Simulation summary

crystal, symmetry, system, functional, surface formation energy [J/m²]
orthorhombic ordered NiGe0.5Si0.5 (010), #26, thickness t = 16.8 Å, PET-OMat-S (machine-learned potential), 1.78